First-principles data

AK13 run on orthorhombic TlNbO₄ (Pnc2, No. 30), on the lattice of InNbO4 finished: average electronic part of the relative permittivity = 5.557, long-wavelength refractive index n∞ averaged over polarisation directions = 2.357
r2SCAN+D3(BJ)-ATM run on Sr2Sn3O8 (C2/m) finished: average electronic part of the relative permittivity = 3.412, long-wavelength refractive index n∞ averaged over polarisation directions = 1.847
GGA-PBEsol run on tetragonal Ba₂BeN₂ (I4/mmm, No. 139), +1.5% uniaxial strain along [100], other dimensions held (remark: doubtful) finished: average electronic part of the relative permittivity = 6.698, long-wavelength refractive index n∞ averaged over polarisation directions = 2.588
HLE16 run on BaPbF6 (R-3m) finished: average electronic part of the relative permittivity = 2.244, long-wavelength refractive index n∞ averaged over polarisation directions = 1.498, ne − no = 0.055
GGA-PBEsol run on CdY4Se7 (Cm), on the lattice of MgY4Se7 (remark: doubtful) finished: average electronic part of the relative permittivity = 9.366, long-wavelength refractive index n∞ averaged over polarisation directions = 3.060
GGA-PBEsol run on orthorhombic NaScH₄ (Cmcm, No. 63) (remark: doubtful) finished: average electronic part of the relative permittivity = 5.113, long-wavelength refractive index n∞ averaged over polarisation directions = 2.261
SG4 run on orthorhombic ordered KIn₀.₅Ga₀.₅H₂ (Amm2, No. 38) (remark: doubtful) finished: average electronic part of the relative permittivity = 6.691, long-wavelength refractive index n∞ averaged over polarisation directions = 2.587
GGA-PBEsol run on orthorhombic Sr₂Lu₂AgAuS₆ (Amm2, No. 38) finished: average electronic part of the relative permittivity = 7.189, long-wavelength refractive index n∞ averaged over polarisation directions = 2.681